First-principles data

PBEsol gives the NbTaO$_{5}$ (100) surface (No. 31) (9.6 Å film) a computed minimum direct energy gap of 2.185 eV.

PBE predicts that ordered Zr$_{0.25}$Ti$_{0.75}$N (No. 123) has a density of states N(E) averaged over approximately E$_{F}$ ± 0.2 eV of 0.406 states/eV per atom.